According to r2SCAN, kalininite (ZnCr2S4) has a mean electron mass of 0.31 electron masses.